| Formula | System | Method | Remark | Defect-induced shift of the same atom's O K-edge onset [eV] | ΔE_centroid (O K-edge XAS, relative to the same atom without the defect) [eV] |
|---|---|---|---|---|---|
| a-InGaZnO4 | O atom (of a hydroxyl; neighbours Ga at 1.95 Å (which has 4 O), In at 2.31 Å (5 O), In at 2.37 Å (5 O); H at 0.983 Å; 0.98 Å from the defect) at interstitial H (charge +1; as a hydroxyl; nearest metals Ga at 2.4 Å, Ga at 2.6 Å, In at 2.7 Å, In at 2.8 Å and In at 2.8 Å) | LAK with a full core hole on r2SCAN geometries | such values missed their lab check; a learned potential made the glass | 2.26 | 0.93 |